First-principles data

Calculations on the reaction Ru(acac)2(CO)2* → Ru(acac)(CO)2* + acac* on Al-terminated RuAl(100) (acac: acetylacetonate) with harmonic transition-state theory on optB88-vdW//rev-vdW-DF2 (remark: the same calculation in rev-vdW-DF2 missed its lab check on barriers) yield a log10 of the forward rate constant in s⁻¹ (200 °C) of 9.9, a log10 of the forward rate constant in s⁻¹ (300 °C) of 10.8, a log10 of the forward rate constant in s⁻¹ (400 °C) of 11.4, a log10 of the backward rate constant in s⁻¹ (300 °C, per site at unit coverages) of -9.1 and a log10 of the reaction probability per collision from the gas (300 °C) of 0.0. Calculations on a Zn atom (bonded to 5 O at 1.99 to 2.17 Å) in amorphous InGaZnO_x (In/Ga/Zn molar ratio 4/2/3) (defect-free, quenched sample 2) with r2SCAN with semicore states (remark: such values missed their lab check; a learned potential made the glass) yield a quadrupole coupling C_Q of ⁶⁷Zn of 17.5 MHz. Calculations on the cleavage of adsorbed BHOC(CF3)(CHC(CF3)(O)) into surface-bound hexafluoroacetylacetonate and BH on the (111) face of iridium (hfac: hexafluoroacetylacetonate) with RPBE//rev-vdW-DF2 (remark: not checked against measurements) yield a reaction energy (each species adsorbed separately) of 0.15 eV. Calculations on ZrCd [P4/nmm, tetragonal] (r2SCAN structure) with LAK yield a product ρλ of resistivity and mean free path (constant mean free path, along a) of 11.2 ×10⁻¹⁶ Ω m², a product ρλ of resistivity and mean free path (constant mean free path, along c) of 22.5 ×10⁻¹⁶ Ω m² and a product ρλ of resistivity and mean free path (constant mean free path, from the conductivity's mean over directions) of 13.5 ×10⁻¹⁶ Ω m². Calculations on a-InGaZnO4 (cooled at 3 K/ps) with interstitial O (at a site where it rests at charge 0 as a peroxide ion, with O bonded to Zn at 2.08 Å, Ga at 2.20 Å, Zn at 2.21 Å, and O bonded to Ga at 1.93 Å, In at 2.20 Å) with DFT-r2SCAN (remark: a learned potential made the glass; not checked against measurements, and a related check on crystals missed; a single hole may be bound too weakly; one site in one model) yield an effective correlation energy U of 0.30 eV. Calculations on the reaction O-H* + SiMe2(nBu)(NMe2) → O-SiMe2(nBu)* + HNMe2 (SiMe2(nBu)(NMe2) = butyl(dimethylamino)dimethylsilane) on methylated a-SiO2 slab modeling SiOCH, bearing 2.8 Si-CH3 groups and 1.4 OH groups per nm² (1.45 nm² cell) with ωB97M-V//r2SCAN+rVV10 (remark: r2SCAN+rVV10 missed its lab check on barriers; one patch of a glass that a learned potential made; the slab may have a lower form) yield an activation barrier (from the adsorbed state) of 0.50 eV and a transition-state energy (relative to the separated reactants) of -0.56 eV. With RPBE ΔSCF on r2SCAN+rVV10 geometries, we obtain for a C atom (bonded to 2 H and 2 C; C-C 1.52 Å) of intact adsorbed BuSH on Mo(110)-(2×1) with 0.5 ML of O in threefold hollow sites (coverage 0.89 per nm²) (remark: its lab check passed, but had no case like this; at best metastable, as a reacted form is lower; the hole is probably overscreened in this small cell) a core-level C 1s binding energy (from the Fermi level, calibrated to one measured line) of 285.02 eV. With ωB97X-D3(BJ), we obtain for gaseous YBr3 (name: yttrium tribromide) a Hirshfeld charge on the Y atom of 0.77 e and a Hirshfeld charge on each Br atom of -0.26 e. With r2SCAN+rVV10, we obtain for Mg-Sn co-doped wurtzite AlN with 16.7% Mg and 16.7% Sn on the cation sites (stress-free, one quasi-random Al32Mg8Sn8N48 cell) a mean Born effective charge of Al (perpendicular to c) of 2.56 e, a mean Born effective charge of Al (along c) of 2.67 e, a mean Born effective charge of Mg (perpendicular to c) of 1.82 e, a mean Born effective charge of Mg (along c) of 1.98 e, a mean Born effective charge of Sn (perpendicular to c) of 3.19 e and a mean Born effective charge of Sn (along c) of 3.49 e. Calculations on the reaction N-H* + SiH2Cl2 → N-SiHCl2* + H2 (first ligand exchange) on β-Si3N4(0001) (NH2: 6.0/nm², NH: 6.0/nm²) (1.50 nm² cell) with transition-state theory on HSE06-D3(BJ)//r2SCAN+rVV10 with a CCSD(T) cluster correction (remark: r2SCAN+rVV10 missed its lab check on barriers; other bonds change too) yield a log10 of the rate constant of crossing the barrier in s⁻¹ (from the adsorbed state, 300 °C) of 0.4 and a log10 of the rate constant of crossing the barrier in s⁻¹ (from the adsorbed state, 400 °C) of 2.1. With r2SCAN+rVV10, we obtain for a rearranged form of hydroxylated hexagonal La2O3(0001), with OH, after adsorbing 0.8 HF per nm² (1.20 nm² cell) (remark: a rebuilt layer, which a real surface needn't reach; from a provisional projection) a mean ICOHP of the intact back bonds to O before the modification (surface La bonded to 1 F of the added atoms) of -3.38 eV and a mean ICOHP of the intact back bonds to O after the modification (surface La bonded to 1 F of the added atoms) of -3.19 eV. Calculations on the reaction RuH2(PF3)4(g) + 1/4 (CH3)3CNH2(g) → Ru(s) + 4 PF3(g) + CH4(g) + 1/4 NH3(g) with RPBE//rev-vdW-DF2 (remark: this method missed its lab check, putting depositions too far uphill) yield an electronic reaction energy of 0.83 eV, a reaction free energy with each gas at 1 bar (200 °C) of -2.29 eV, a reaction free energy with each gas at 1 bar (300 °C) of -2.90 eV and a reaction free energy with each gas at 1 bar (400 °C) of -3.50 eV.